When EuIr2Al2 in P4/nmm is calculated with r²SCAN+U, the total-energy difference between valence configurations (trivalent minus divalent) is 0.27 eV per ion and the volume contraction on going from the divalent to the trivalent state is 2.9 %.